First-principles data

1. gaseous TiCp(NMe2)⁻, quartet, anion of: (cyclopentadienyl)(dimethylamido)titanium: ωB97M-V//ωB97X-D3(BJ) (remark: the doublet is spin-contaminated, so the true gap may differ much; a ground state's spin is unsure; more diffuse functions might bind the anion more) doublet-state electronic energy with respect to the quartet state -0.03 eV
2. hexagonal TaSi₂ (P6₂22), substitutional platinum impurity at the silicon site: r²SCAN + defect scattering theory (remark: not checked against measurements) Δρ0,avg/c in the dilute limit 61.9 μΩ cm per at.%, dρ_0,a/dc (c → 0) 68.3 μΩ cm per at.%, Δρ0,c per at.% in the dilute limit 49.3 μΩ cm per at.%